First-principles data

Formula & System & Method & Remark & Result \\
\hline
amorphous In-Zn mixed oxide with a molar In-to-Zn ratio of 2:1 & O atom (bonded to 3 In and 1 Zn at 2.12 to 2.27 Å), no defects, quench #7 & DFT (r2SCAN) & such values missed their lab check; a learned potential made the glass & quadrupole coupling C_Q of ¹⁷O -2.74 MHz; field-gradient asymmetry η 0.59 \\
amorphous Ga-Zn mixed oxide with a molar Ga-to-Zn ratio of 1:1 & O atom (of a hydroxyl; neighbours Zn at 1.96 Å (which has 4 O), Zn at 2.04 Å (4 O), Zn at 2.12 Å (4 O); H at 0.979 Å; 0.98 Å from the defect) at interstitial H (charge +1; as a hydroxyl; nearest metals Zn at 2.4 Å, Zn at 2.4 Å, Zn at 2.6 Å, Ga at 2.7 Å and Zn at 2.7 Å) & LAK on r2SCAN geometries & such values missed their lab check; a learned potential made the glass; includes a lasting rearrangement of the glass & quadrupole coupling C_Q of ¹⁷O -5.58 MHz; field-gradient asymmetry η 0.79 \\
amorphous In-Zn mixed oxide with a molar In-to-Zn ratio of 5:1 & O atom (bonded to 3 In and 1 Zn; 3.44 Å from the defect) at an O vacancy holding two H (charge 0; as two H on metals; the missing O was bonded to 3 In; nearest metals In at 2.0 Å, In at 2.3 Å, In at 2.5 Å, Zn at 2.9 Å and In at 3.4 Å) & DFT (r2SCAN) & such values missed their lab check; a learned potential made the glass & quadrupole coupling C_Q of ¹⁷O 2.51 MHz; field-gradient asymmetry η 0.46 \\
amorphous Ga-Zn mixed oxide with a molar Ga-to-Zn ratio of 2:1 & O atom (bonded to 2 Ga and 2 Zn; 3.71 Å from the defect) at interstitial H (charge +1; as a hydroxyl; nearest metals Zn at 2.3 Å, Ga at 2.4 Å, Zn at 2.5 Å, Ga at 2.7 Å and Ga at 3.2 Å) & LAK on r2SCAN geometries & such values missed their lab check; a learned potential made the glass; includes a lasting rearrangement of the glass & quadrupole coupling C_Q of ¹⁷O 2.89 MHz \\
amorphous In₂O₃ & O atom (bonded to 4 In; to 3 In without the defect; 2.72 Å from the defect) at an O vacancy (charge 0; the missing O was bonded to 3 In; nearest metals In at 1.9 Å, In at 2.0 Å, In at 2.3 Å, In at 2.5 Å and In at 3.4 Å) & HSE06 on r2SCAN geometries & such values missed their lab check; a learned potential made the glass; it may ionize in a larger cell; includes a lasting rearrangement of the glass & quadrupole coupling C_Q of ¹⁷O 4.23 MHz \\
amorphous In-Ga mixed oxide with a molar In-to-Ga ratio of 3:1 & O atom (bonded to 2 In and 1 Ga; 2.87 Å from the defect) at interstitial H (charge -1; as H on metal; nearest metals In at 1.8 Å, In at 1.9 Å, Ga at 2.8 Å, In at 3.1 Å and In at 3.4 Å) & LAK on r2SCAN geometries & such values missed their lab check; a learned potential made the glass; usually not the lowest form at this charge & quadrupole coupling C_Q of ¹⁷O 5.41 MHz \\
amorphous In-Ga-Zn oxide (In:Ga:Zn = 3:2:1) & O atom (bonded to 2 In, 1 Ga and 1 Zn; 3.40 Å from the defect) at interstitial H (charge -1; as H on metal; nearest metals Ga at 1.7 Å, Zn at 1.7 Å, Ga at 2.4 Å, In at 2.9 Å and In at 2.9 Å) & HSE06 on r2SCAN geometries & such values missed their lab check; a learned potential made the glass; usually not the lowest form at this charge & quadrupole coupling C_Q of ¹⁷O -4.13 MHz \\
amorphous 5:1:3 indium-gallium-zinc oxide & O atom (bonded to 1 In, 1 Ga and 1 Zn at 1.79 to 2.10 Å), no defects, quench #5 & HSE06 on r2SCAN geometries & such values missed their lab check; a learned potential made the glass & quadrupole coupling C_Q of ¹⁷O 4.69 MHz \\
amorphous In-Ga oxide (In:Ga = 1:2) & O atom (bonded to 1 In and 3 Ga at 1.90 to 2.15 Å), defect-free, quenched sample 7 & DFT (r2SCAN) & such values missed their lab check; a learned potential made the glass; the sign means little, as η is near 1 & quadrupole coupling C_Q of ¹⁷O -3.42 MHz; field-gradient asymmetry η 0.97 \\
amorphous In-Ga-Zn oxide (In:Ga:Zn = 2:3:1) & O atom (bonded to 1 In and 2 Ga; 2.77 Å from the defect) at an O vacancy (charge 0; the missing O was bonded to 1 In and 2 Ga; nearest metals Ga at 1.6 Å, Ga at 1.6 Å, In at 2.3 Å, Ga at 3.5 Å and Ga at 3.8 Å) & HSE06 on r2SCAN geometries & such values missed their lab check; a learned potential made the glass; the sign means little, as η is near 1 & quadrupole coupling C_Q of ¹⁷O 4.46 MHz \\
amorphous Ga-Zn mixed oxide with a molar Ga-to-Zn ratio of 5:1 & O atom (bonded to 3 Ga at 1.83 to 1.92 Å) (the 3rd highest in coupling of 3 such), no defects, quench #6 & HSE06 on r2SCAN geometries & such values missed their lab check; a learned potential made the glass & quadrupole coupling C_Q of ¹⁷O 4.56 MHz \\
amorphous Ga₂O₃ & O atom (bonded to 3 Ga at 1.80 to 2.10 Å), no defects, quench #6 & DFT (r2SCAN) & such values missed their lab check; a learned potential made the glass & quadrupole coupling C_Q of ¹⁷O 4.95 MHz; field-gradient asymmetry η 0.69 \\
amorphous 1:3:6 indium-gallium-zinc oxide & O atom (bonded to 1 In, 1 Ga and 2 Zn; to 1 Ga and 2 Zn without the defect; 3.29 Å from the defect) at interstitial H (charge +1; as a hydroxyl; nearest metals Ga at 2.2 Å, Zn at 2.3 Å, Zn at 2.3 Å, Zn at 2.7 Å and Zn at 2.8 Å) & LAK on r2SCAN geometries & such values missed their lab check; a learned potential made the glass; includes a lasting rearrangement of the glass & quadrupole coupling C_Q of ¹⁷O -2.00 MHz \\
amorphous In-Ga oxide (In:Ga = 2:1) & O atom (bonded to 3 Ga; 2.76 Å from the defect) at an O vacancy holding one H (charge +1; as H on metal; the missing O was bonded to 2 In and 2 Ga; nearest metals Ga at 1.8 Å, Ga at 2.6 Å, In at 2.7 Å, Ga at 3.5 Å and Ga at 3.5 Å) & DFT (r2SCAN) & such values missed their lab check; a learned potential made the glass; includes a lasting rearrangement of the glass & quadrupole coupling C_Q of ¹⁷O 4.80 MHz; field-gradient asymmetry η 0.10 \\
amorphous In-Zn mixed oxide with a molar In-to-Zn ratio of 1:2 & O atom (bonded to 2 In and 2 Zn; 3.50 Å from the defect) at interstitial H (charge -1; as a hydroxyl; nearest metals Zn at 2.3 Å, Zn at 2.4 Å, In at 2.8 Å, Zn at 3.0 Å and In at 3.0 Å) & LAK on r2SCAN geometries & such values missed their lab check; a learned potential made the glass; it may ionize in a larger cell; metals trap two of the electrons, and in HSE06 such forms are almost never as stable as charge +1; the sign means little, as η is near 1 & quadrupole coupling C_Q of ¹⁷O 2.19 MHz \\
amorphous In-Ga mixed oxide with a molar In-to-Ga ratio of 1:5 & O atom (bonded to 2 In and 1 Ga; 2.29 Å from the defect) at interstitial H (charge -1; as H on metal; nearest metals In at 1.8 Å, In at 2.0 Å, Ga at 2.8 Å, Ga at 2.8 Å and In at 3.2 Å) & HSE06 on r2SCAN geometries & such values missed their lab check; a learned potential made the glass; usually not the lowest form at this charge; includes a lasting rearrangement of the glass & quadrupole coupling C_Q of ¹⁷O 6.23 MHz \\
amorphous 1:2:1 indium-gallium-zinc oxide & O atom (bonded to 2 Ga and 1 Zn; 3.45 Å from the defect) at an O vacancy (charge +2; the missing O was bonded to 1 In, 1 Ga and 2 Zn; nearest metals Ga at 2.5 Å, In at 2.6 Å, Zn at 2.6 Å, Zn at 3.4 Å and Ga at 3.5 Å) & HSE06 on r2SCAN geometries & such values missed their lab check; a learned potential made the glass & quadrupole coupling C_Q of ¹⁷O 5.30 MHz \\
amorphous Ga-Zn mixed oxide with a molar Ga-to-Zn ratio of 1:5 & O atom (bonded to 1 Ga and 2 Zn at 1.83 to 2.00 Å), no defects, quench #4 & DFT (r2SCAN) & such values missed their lab check; a learned potential made the glass & quadrupole coupling C_Q of ¹⁷O 4.09 MHz; field-gradient asymmetry η 0.49 \\
amorphous In-Ga-Zn oxide (In:Ga:Zn = 1:4:1) & O atom (bonded to 3 Ga at 1.80 to 2.08 Å), defect-free, quenched sample 7 & DFT (r2SCAN) & such values missed their lab check; a learned potential made the glass & quadrupole coupling C_Q of ¹⁷O 4.48 MHz; field-gradient asymmetry η 0.37 \\
amorphous 3:1:1 indium-gallium-zinc oxide & O atom (bonded to 1 In and 2 Ga; 3.36 Å from the defect) at an O vacancy (charge 0; the missing O was bonded to 1 In and 2 Ga; nearest metals In at 1.4 Å, Ga at 1.8 Å, Ga at 2.3 Å, In at 3.5 Å and In at 3.5 Å) & HSE06 on r2SCAN geometries & such values missed their lab check; a learned potential made the glass; it may ionize in a larger cell & quadrupole coupling C_Q of ¹⁷O 5.91 MHz \\
amorphous Ga-Zn mixed oxide with a molar Ga-to-Zn ratio of 1:2 & O atom (bonded to 1 Ga and 3 Zn; 3.97 Å from the defect) at interstitial H (charge +1; as a hydroxyl; nearest metals Zn at 2.3 Å, Zn at 2.5 Å, Ga at 2.6 Å, Zn at 2.8 Å and Ga at 2.9 Å) & HSE06 on r2SCAN geometries & such values missed their lab check; a learned potential made the glass; includes a lasting rearrangement of the glass & quadrupole coupling C_Q of ¹⁷O -3.16 MHz \\
amorphous In-Zn mixed oxide with a molar In-to-Zn ratio of 1:3 & O atom (bonded to 1 In and 3 Zn; 3.47 Å from the defect) at an O vacancy (charge +2; the missing O was bonded to 4 Zn; nearest metals Zn at 1.5 Å, Zn at 1.9 Å, Zn at 2.8 Å, Zn at 2.9 Å and Zn at 3.0 Å) & DFT (r2SCAN) & such values missed their lab check; a learned potential made the glass; includes a lasting rearrangement of the glass & quadrupole coupling C_Q of ¹⁷O 1.56 MHz; field-gradient asymmetry η 0.60 \\
amorphous In-Zn mixed oxide with a molar In-to-Zn ratio of 1:1 & O atom (bonded to 2 In and 1 Zn at 1.92 to 2.11 Å), no defects, quench #5 & HSE06 on r2SCAN geometries & such values missed their lab check; a learned potential made the glass & quadrupole coupling C_Q of ¹⁷O 3.49 MHz \\
amorphous 10:1:1 indium-gallium-zinc oxide & O atom (bonded to 3 In and 1 Zn at 1.98 to 2.22 Å), no defects, quench #7 & DFT (r2SCAN) & such values missed their lab check; a learned potential made the glass & quadrupole coupling C_Q of ¹⁷O 1.02 MHz; field-gradient asymmetry η 0.81 \\
amorphous 2:1:1 indium-gallium-zinc oxide & O atom (bonded to 2 In and 1 Zn; to 3 In and 1 Zn without the defect; 2.06 Å from the defect) at interstitial H (charge +1; as a hydroxyl; nearest metals Zn at 2.6 Å, In at 2.7 Å, In at 3.0 Å, In at 3.0 Å and In at 3.0 Å) & DFT (r2SCAN) & such values missed their lab check; a learned potential made the glass; includes a lasting rearrangement of the glass & quadrupole coupling C_Q of ¹⁷O 2.58 MHz; field-gradient asymmetry η 0.76 \\
amorphous In-Zn mixed oxide with a molar In-to-Zn ratio of 1:5 & O atom (bonded to 4 Zn; 2.23 Å from the defect) at an O vacancy holding one H (charge +1; as H on metal; the missing O was bonded to 4 Zn; nearest metals Zn at 1.9 Å, Zn at 2.0 Å, Zn at 2.1 Å, Zn at 3.1 Å and Zn at 3.1 Å) & DFT (r2SCAN) & such values missed their lab check; a learned potential made the glass & quadrupole coupling C_Q of ¹⁷O -1.96 MHz; field-gradient asymmetry η 0.79 \\
amorphous InGaZnO4 & O atom (bonded to 3 In and 1 Ga; 3.87 Å from the defect) at interstitial H (charge +1; as a hydroxyl; nearest metals In at 2.5 Å, Zn at 2.5 Å, Zn at 2.5 Å, Ga at 2.8 Å and Zn at 3.1 Å) & LAK on r2SCAN geometries & such values missed their lab check; a learned potential made the glass & quadrupole coupling C_Q of ¹⁷O 1.74 MHz \\
amorphous In-Ga-Zn oxide (In:Ga:Zn = 2:1:3) & O atom (bonded to 1 In, 1 Ga and 1 Zn; 3.35 Å from the defect) at an O vacancy holding one H (charge +1; as H on metal; the missing O was bonded to 1 In and 2 Zn; nearest metals Zn at 1.8 Å, In at 2.0 Å, Zn at 2.6 Å, Zn at 3.4 Å and Zn at 3.4 Å) & HSE06 on r2SCAN geometries & such values missed their lab check; a learned potential made the glass & quadrupole coupling C_Q of ¹⁷O 4.44 MHz \\
amorphous 4:1:1 indium-gallium-zinc oxide & O atom (bonded to 2 In and 1 Zn; 3.14 Å from the defect) at an O vacancy holding two H (charge 0; as two H on metals; the missing O was bonded to 3 In and 1 Zn; nearest metals In at 2.2 Å, Zn at 2.2 Å, In at 2.3 Å, In at 2.5 Å and Ga at 3.2 Å) & HSE06 on r2SCAN geometries & such values missed their lab check; a learned potential made the glass & quadrupole coupling C_Q of ¹⁷O 5.70 MHz \\
amorphous In-Ga oxide (In:Ga = 1:1) & O atom (bonded to 2 In and 1 Ga at 1.81 to 2.17 Å), defect-free, quenched sample 5 & HSE06 on r2SCAN geometries & such values missed their lab check; a learned potential made the glass & quadrupole coupling C_Q of ¹⁷O 5.31 MHz \\
amorphous 1:3:2 indium-gallium-zinc oxide & O atom (bonded to 1 In, 2 Ga and 1 Zn; to 2 Ga and 1 Zn without the defect; 3.31 Å from the defect) at an O vacancy (charge 0; the missing O was bonded to 2 Ga and 1 Zn; nearest metals Ga at 1.7 Å, Ga at 1.7 Å, Zn at 2.8 Å, Ga at 3.2 Å and Ga at 3.3 Å) & LAK on r2SCAN geometries & such values missed their lab check; a learned potential made the glass & quadrupole coupling C_Q of ¹⁷O -3.05 MHz \\
amorphous 5:1:6 indium-gallium-zinc oxide & O atom (bonded to 1 In and 3 Zn; 2.82 Å from the defect) at interstitial H (charge -1; as H on metal; nearest metals Zn at 1.6 Å, Zn at 1.9 Å, In at 2.0 Å, Zn at 2.2 Å and In at 3.4 Å) & LAK on r2SCAN geometries & such values missed their lab check; a learned potential made the glass; usually not the lowest form at this charge & quadrupole coupling C_Q of ¹⁷O -1.25 MHz \\